formula & space group & system & theory & remark & result & measured \\
\hline
Ag7In3 (110) surface & C2/m & thickness t = 8.1 Å & HISS & doubtful & density of electronic states g(E) within roughly 0.2 eV on either side of the Fermi level 0.239 states/eV per atom & - \\
TiAuAl & F-43m & Hg_{Al}, 1/8 substitution & HSE06 & doubtful: the k-mesh, or the interpolation on it, may be too coarse & computed largest energy gap near the Fermi level 0.494 eV; net μ_spin per cell 1 μ_B; largest on-site spin moment 0.342 μ_B & - \\
ordered Hf0.5Zr0.5S2 & C2/c & isolated sheet, 1L nanosheet & HSE06+D3 & - & energy of cleavage 0.24 J/m² & - \\
Hf2Ir2CoNiAlGa & I212121 & - & PBEsol & - & mass per unit volume 13.62 g cm⁻³; average distance from each atom to its closest neighbor 2.651 Å; lattice constant a 6.158 Å; lattice constant b 6.160 Å; lattice constant c 12.29 Å; mean Al–neighbor distance (8 nearest neighbors) 2.643 Å & - \\
double perovskite La2MnNiO6 & P2_1/c & - & PBEsol+DMFT & - & largest lasting magnetic moment of any d shell in the paramagnetic regime 2.950 μ_B; maximum equal-time d-shell moment 3.143 μ_B & - \\
Ir3Zn & I4/mmm & Cd_{Zn}, 1/8 substitution & r2SCAN & - & density of electronic states g(E) within roughly 0.4 eV on either side of the Fermi level 0.589 states/eV per atom & - \\
A-site-ordered perovskite YFe4Cu3O12 & - & Mn_{Fe}, 1/8 substitution & r2SCAN & doubtful & lattice constant a 7.279 Å; average bond length at the dopant site (6 nearest neighbors) 1.903 Å; change in average atomic volume -0.091 % & - \\
Zr2TaTe6 & C2/m & - & r²SCAN+D3(BJ) & - & lattice constant a 15.14 Å; lattice constant b 3.868 Å; lattice constant c 9.533 Å; mass per unit volume 7.095 g cm⁻³; average distance from each atom to its closest neighbor 2.847 Å; lattice angle β of the conventional cell 108.8 deg & - \\
TiNbO4 (100) surface & Pmma & thickness t = 3.9 Å & r²SCAN+D3(BJ) & doubtful: it includes the strain energy of another functional's geometry & γ_surf 0.55 J/m² & - \\
ZrNbCGe & P-3m1 & neutral Ge_{Nb}, supercell of 32 atoms & r2SCAN & - & density of electronic states g(E) within roughly 0.4 eV on either side of the Fermi level 0.380 states/eV per atom & - \\
GaAs (100) surface & P4_2/mnm & thickness t = 6.9 Å & LDA & - & computed bandgap energy 0.79 eV & bulk GaAs (sphalerite, F-43m): band gap 1.42 eV (298 K) \\
Ca4N2BrI & R-3m & - & PBEsol & - & formation energy from the elements -1.44 eV atom⁻¹ & - \\